a-In–Ga–Zn–O with cation ratio In:Ga:Zn = 2:1:2, O atom (of a hydroxyl; neighbours Zn at 1.90 Å (which has 4 O), In at 2.10 Å (6 O); H at 1.011 Å; 1.01 Å from the defect) at interstitial H (charge -1; as a hydroxyl; nearest metals Zn at 2.3 Å, Zn at 2.4 Å, In at 2.5 Å, In at 2.7 Å and In at 3.3 Å) / LAK on r2SCAN geometries (remark: such values missed their lab check; a learned potential made the glass; metals trap two of the electrons, and in HSE06 such forms are almost never as stable as charge +1; includes a lasting rearrangement of the glass) / ¹⁷O C_Q 3.89 MHz / asymmetry parameter η of the electric field gradient tensor 0.68
bare (100) face of TiN, MoF6 adsorbed on a full inhibitor layer of ethanol (bound by EtOH → C2H5O* + ½ H2; 6.7 per nm²), 1.78 nm² periodic slab, gas held at 10 Pa / transition-state theory on optB88-vdW//r2SCAN+rVV10 (remark: not checked against measurements; each molecule is taken to wait as the bound ion; it binds more strongly between the inhibitors; its electronic state is in doubt; the adsorbed precursor is ionized, so this holds only at about one per cell; with estimated vibrations) / log10 θ$_{eq}$ of the intact molecule at 400 °C, neglecting reactions -1.0